Calculated properties

monoclinic Sc$_{4}$ZrS (C2/c, #15)
functional: PBEsol
density of states within about 0.4 eV of the Fermi level: 1.036 states/eV per atom

Cr4Cu2CN (Pmm2)
functional: vdW-DF-C09
magnetic moment: 0.0 μB/atom

monoclinic Cd$_{2}$Zr$_{3}$O$_{8}$ (C2/m, #12)
functional: r²SCAN
mean distance from the Cd site to its 6 nearest neighbours: 2.448 Å

orthorhombic NaHg (Pmma, #51), at 4 GPa, started as Pmma
functional: LDA
density of states within about 0.4 eV of the Fermi level: 0.352 states/eV per atom

NaHSe (P21/m)
functional: optB86b-vdW
remark: doubtful
hole mass (harmonic mean over directions): 0.650 m_e

orthorhombic In$_{3}$Al$_{2}$P$_{3}$Sb$_{2}$ (Imm2, #44), -0.5% uniaxial strain along [100]
functional: GW (G0W0@HSE06)
calculated band gap: 1.4 eV

monoclinic SnNi$_{2}$SeS$_{2}$ (C2/m, #12)
functional: PBEsol+DMFT
largest lasting moment of a d shell in the paramagnet: 0.474 μB
largest instantaneous moment of a d shell: 1.129 μB
mass enhancement of the quasiparticles: 1.502

tetragonal GdAgOTe (P4/nmm, #129)
functional: optB86b-vdW+U
magnetic moment: 1.8 μB/atom

orthorhombic barium gallate (Pnma, #62)
functional: PBEsol
hole mass (harmonic mean over directions): 1.044 m_e

Li4CdN2 (C2/m), +1.2% biaxial strain in the (0001) plane
functional: r²SCAN+D4
hole mass (harmonic mean over directions): 1.199 m_e
median energy of the optical transitions: 4.052 eV
energy relative to the unstrained cell: 1.447 meV/atom
mean in-plane stress, positive in tension: 1.775 GPa

orthorhombic AlGaNAs (Pmm2, #25)
functional: PBEsol
calculated band gap: 0.0 eV

triclinic CF$_{5}$NS$_{2}$ (P$\bar{1}$, #2), +2% biaxial strain in the (100) plane
functional: r²SCAN+D3(BJ)
electron effective mass: 3.19 m_e